DFT results

Within r2SCAN+rVV10, GaAl2Te3 (space group C2/m) is found to have a bandgap pressure coefficient α_P of -148 meV/GPa, a calculated derivative of the band gap with respect to ln V of 2.77 eV, a calculated derivative of the smallest direct gap with respect to ln V of 1.79 eV and a bulk modulus under hydrostatic loading of 18.7 GPa.
Within DFT (r2SCAN), CuGa2AsSe2 (space group Cmc21) is found to have a bandgap pressure coefficient α_P of 57.2 meV/GPa, a calculated derivative of the band gap with respect to ln V of -3.64 eV, a calculated derivative of the smallest direct gap with respect to ln V of -2.31 eV and a bulk modulus under hydrostatic loading of 63.6 GPa.
Within r2SCAN+rVV10, C10H24CdCl2N4S2 (space group P-1) is found to have a bandgap pressure coefficient α_P of 51.6 meV/GPa, a calculated derivative of the band gap with respect to ln V of -0.77 eV, a calculated derivative of the smallest direct gap with respect to ln V of -0.84 eV and a bulk modulus under hydrostatic loading of 14.8 GPa.
YAg2ScS4 (space group P2/m) was studied in DFT (r2SCAN), where its bandgap pressure coefficient α_P equals 5.6 meV/GPa, its calculated derivative of the band gap with respect to ln V equals -0.37 eV, its calculated derivative of the smallest direct gap with respect to ln V equals -0.35 eV and its bulk modulus under hydrostatic loading equals 66.4 GPa.
Within r2SCAN+U, BaCo2(P2O7)2 (space group P-1) is found to have a bandgap pressure coefficient α_P of 35.7 meV/GPa, a calculated derivative of the band gap with respect to ln V of -2.00 eV, a calculated derivative of the smallest direct gap with respect to ln V of -2.10 eV, a logarithmic volume derivative of the magnetic moment of -0.01 and a bulk modulus under hydrostatic loading of 56.1 GPa.
Within DFT (r2SCAN), YAuOTe (space group Cmme) is found to have a bandgap pressure coefficient α_P of -21.7 meV/GPa, a calculated derivative of the band gap with respect to ln V of 1.79 eV, a calculated derivative of the smallest direct gap with respect to ln V of 2.87 eV and a bulk modulus under hydrostatic loading of 82.6 GPa.
Within r2SCAN+rVV10, C10H14INO3 (space group P-1) is found to have a bandgap pressure coefficient α_P of -60.4 meV/GPa, a calculated derivative of the band gap with respect to ln V of 0.69 eV, a calculated derivative of the smallest direct gap with respect to ln V of 0.51 eV and a bulk modulus under hydrostatic loading of 11.4 GPa.
Within DFT (r2SCAN), Sr2Zn(SeO3)3 (space group P-1) is found to have a bandgap pressure coefficient α_P of -26.1 meV/GPa, a calculated derivative of the band gap with respect to ln V of 1.20 eV and a bulk modulus under hydrostatic loading of 46.2 GPa.
Within DFT (r2SCAN), RbCO3 (space group C2/c) is found to have a bandgap pressure coefficient α_P of 36.5 meV/GPa, a calculated derivative of the band gap with respect to ln V of -0.90 eV, a calculated derivative of the smallest direct gap with respect to ln V of -0.90 eV and a bulk modulus under hydrostatic loading of 24.6 GPa.
Within DFT (r2SCAN), K2MnH9 (space group P-62m) is found to have a bandgap pressure coefficient α_P of 17.8 meV/GPa, a calculated derivative of the band gap with respect to ln V of -0.37 eV, a calculated derivative of the smallest direct gap with respect to ln V of -0.86 eV and a bulk modulus under hydrostatic loading of 20.9 GPa.
NiNb2O6 (nickel(II) niobate) (space group P42/mnm) was studied in r2SCAN+U, where its bandgap pressure coefficient α_P equals 16.1 meV/GPa, its calculated derivative of the band gap with respect to ln V equals -3.18 eV, its calculated derivative of the smallest direct gap with respect to ln V equals -4.18 eV, its logarithmic volume derivative of the magnetic moment equals 0.09 and its bulk modulus under hydrostatic loading equals 197 GPa.
C28H22N2O18Sm2 (space group P-1) was studied in r2SCAN+rVV10 (remark: 4f levels left out), where its bandgap pressure coefficient α_P equals -7.1 meV/GPa, its calculated derivative of the band gap with respect to ln V equals 0.19 eV, its calculated derivative of the smallest direct gap with respect to ln V equals -0.22 eV and its bulk modulus under hydrostatic loading equals 27.1 GPa.
Within DFT (r2SCAN), BaYCuO3 (space group Cmcm) is found to have a bandgap pressure coefficient α_P of 72.8 meV/GPa, a calculated derivative of the band gap with respect to ln V of -3.31 eV, a calculated derivative of the smallest direct gap with respect to ln V of -4.93 eV and a bulk modulus under hydrostatic loading of 45.4 GPa.
SrRh2(P2O7)2 (space group P-1) was studied in DFT (r2SCAN), where its bandgap pressure coefficient α_P equals 41.5 meV/GPa, its calculated derivative of the band gap with respect to ln V equals -3.46 eV, its calculated derivative of the smallest direct gap with respect to ln V equals -2.85 eV and its bulk modulus under hydrostatic loading equals 83.4 GPa.
Within DFT (r2SCAN), Ho2Cu2O5 (space group Pna21) (remark: 4f levels left out; 4f moments left out) is found to have a bandgap pressure coefficient α_P of 4.5 meV/GPa, a calculated derivative of the band gap with respect to ln V of -0.60 eV, a calculated derivative of the smallest direct gap with respect to ln V of -0.49 eV, a logarithmic volume derivative of the magnetic moment of 0.08 and a bulk modulus under hydrostatic loading of 135 GPa.
Within DFT (r2SCAN), Ag3BiS3 (space group R3c) is found to have a bandgap pressure coefficient α_P of -106 meV/GPa, a calculated derivative of the band gap with respect to ln V of 3.23 eV, a calculated derivative of the smallest direct gap with respect to ln V of 2.49 eV and a bulk modulus under hydrostatic loading of 30.5 GPa.
Measurements on MgGeO3 (C2/c) find a bulk modulus of 131 GPa (high-clinoenstatite, elastic wave velocity). clinoenstatite-type magnesium metagermanate was studied in DFT (r2SCAN), where its bandgap pressure coefficient α_P equals 26.0 meV/GPa, its calculated derivative of the band gap with respect to ln V equals -3.23 eV, its calculated derivative of the smallest direct gap with respect to ln V equals -3.27 eV and its bulk modulus under hydrostatic loading equals 124 GPa.
Li3AlSiO5 (space group Pna21) was studied in DFT (r2SCAN), where its bandgap pressure coefficient α_P equals 57.9 meV/GPa, its calculated derivative of the band gap with respect to ln V equals -5.21 eV, its calculated derivative of the smallest direct gap with respect to ln V equals -5.48 eV and its bulk modulus under hydrostatic loading equals 89.9 GPa.
Within DFT (r2SCAN), NbSbO5 (space group C2/c) is found to have a bandgap pressure coefficient α_P of 37.4 meV/GPa, a calculated derivative of the band gap with respect to ln V of -7.48 eV, a calculated derivative of the smallest direct gap with respect to ln V of -5.41 eV and a bulk modulus under hydrostatic loading of 200 GPa.
Mn2FeTaO6 (space group R3) was studied in r2SCAN+U, where its bandgap pressure coefficient α_P equals -0.2 meV/GPa, its calculated derivative of the band gap with respect to ln V equals 0.04 eV, its calculated derivative of the smallest direct gap with respect to ln V equals 0.16 eV, its logarithmic volume derivative of the magnetic moment equals 0.09 and its bulk modulus under hydrostatic loading equals 180 GPa.
Within r2SCAN+rVV10, C8H22MnSi2 (space group P-1) is found to have a bandgap pressure coefficient α_P of -92.8 meV/GPa, a calculated derivative of the band gap with respect to ln V of 1.05 eV, a calculated derivative of the smallest direct gap with respect to ln V of 1.03 eV, a logarithmic volume derivative of the magnetic moment of 0.11 and a bulk modulus under hydrostatic loading of 11.3 GPa.
TlCdI3 (thallium cadmium triiodide) (space group Pnma) was studied in r2SCAN+rVV10, where its bandgap pressure coefficient α_P equals -133 meV/GPa, its calculated derivative of the band gap with respect to ln V equals 2.96 eV, its calculated derivative of the smallest direct gap with respect to ln V equals 2.37 eV and its bulk modulus under hydrostatic loading equals 22.3 GPa.
Within r2SCAN+rVV10, Cs3RbNa2As2 (space group P3m1) is found to have a bandgap pressure coefficient α_P of 124 meV/GPa, a calculated derivative of the band gap with respect to ln V of -1.74 eV, a calculated derivative of the smallest direct gap with respect to ln V of -2.11 eV and a bulk modulus under hydrostatic loading of 14.1 GPa.
MgCdSn2P4 (space group I-4) was studied in r2SCAN+rVV10, where its bandgap pressure coefficient α_P equals 81.7 meV/GPa, its calculated derivative of the band gap with respect to ln V equals -5.39 eV, its calculated derivative of the smallest direct gap with respect to ln V equals -5.39 eV and its bulk modulus under hydrostatic loading equals 65.9 GPa.